We ran r²SCAN+D3(BJ)-ATM on triclinic SrCa2CuF8 (P-1, #2) and found that its largest on-site spin moment is 0.776 μB.

We ran r²SCAN on Co3B2O6 kotoite (remark: not the ground state) and found that its largest on-site spin moment is 2.665 μB.

We ran r²SCAN on trigonal Nb6Mn3O11 (P-3m1, #164) (remark: not the ground state) and found that its largest on-site spin moment is 4.353 μB.

We ran r²SCAN+rVV10 on the (110) surface of tetragonal NiTaO4 (I41md, #109) (slab thickness = 4.6 Å) and found that its largest on-site spin moment is 0.918 μB.

We ran HSE on tetragonal UNCl (uranium nitride chloride) (P4/nmm, #129) and found that its largest on-site spin moment is 1.940 μB.

When tetragonal Ce2Pt5RhB2 (I4/mmm, #139) is calculated with r²SCAN, the largest on-site spin moment is 0.571 μB.

When the (110) surface of monoclinic Sr2Mn2SnO8 (C2/m, #12) (slab thickness = 10.4 Å) is calculated with r²SCAN+rVV10, the largest on-site spin moment is 2.606 μB.

When TiTa2Te4 (C2/m) is calculated with HSE, the largest on-site spin moment is 1.257 μB.

We ran HSE on trigonal MgCrF6 (P312, #149) and found that its largest on-site spin moment is 1.746 μB.

We ran HSE on monoclinic Cr2Ti4TaNbN8 (C2/m, #12) and found that its largest on-site spin moment is 2.600 μB.

When BaCoSe2O8 (C2/m) is calculated with r²SCAN, the largest on-site spin moment is 2.699 μB and the median photon energy of the optical transitions is 9.827 eV.

We ran LDA on the (100) surface of tetragonal PuOs2Si2 (I4/mmm, #139) (slab thickness = 4.1 Å) (remark: doubtful: the result may have an error that comes from the set-up or the analysis) and found that its largest on-site spin moment is 4.461 μB.

We ran r²SCAN on the (11-20) surface of hexagonal RbNiBr3 (rubidium nickel tribromide) (P63/mmc, #194) (slab thickness = 7.2 Å) (remark: not the ground state) and found that its largest on-site spin moment is 1.549 μB.

We ran GGA-PBEsol on monoclinic NaMn3O6 (C2/m, #12) and found that its largest on-site spin moment is 2.326 μB.

When monoclinic Hf2VSnS8 (P2/m, #10) is calculated with r²SCANh, the largest on-site spin moment is 1.169 μB.

When the (100) surface of orthorhombic Mg2MnSe3 (Imm2, #44) (slab thickness = 8.4 Å) is calculated with HSE12 (remark: not the ground state), the largest on-site spin moment is 4.551 μB.